First-principles data

Within HSE06, VNbO₄ (vanadium niobium oxide) (No. 11) is found to have a largest spin moment on one atom of 1.723 μB.